{"compound": "SiSSe", "space_group": "Ima2", "system": "+2% biaxial strain in the (010) plane, other dimensions held", "method": "rVV10", "remark": "doubtful: it relaxed to a cell whose proportions differ from the given one's by over 8%; without LO-TO splitting", "maximum zone-center phonon frequency (no LO-TO splitting) [cm⁻¹]": 538}
{"compound": "Ti2CoAl3", "space_group": "R-3m", "system": "on the lattice of Ti2AgAl3", "method": "DFT (r2SCAN)", "remark": "without LO-TO splitting", "maximum zone-center phonon frequency (no LO-TO splitting) [cm⁻¹]": 479}
{"compound": "Hf₃PtSe₈", "space_group": "P3̄m1", "system": "+0.8% biaxial strain in the (0001) plane", "method": "HSE06+D3(BJ)", "remark": "without LO-TO splitting", "maximum zone-center phonon frequency (no LO-TO splitting) [cm⁻¹]": 248}
{"compound": "Ru₂O₃ (ruthenium sesquioxide)", "space_group": "C2/c", "method": "DFT (PBEsol)", "remark": "without LO-TO splitting", "maximum zone-center phonon frequency (no LO-TO splitting) [cm⁻¹]": 637}